Computed values

| crystal | space group | method | real permittivity ε′ at 633 nm | imaginary part of the dielectric constant at a wavelength of 633 nm |
|---|---|---|---|---|
| barium silver antimonide (BaAg₃Sb₂) | P3̄m1 | r2SCAN+rVV10 | 9.1 | 8.4 |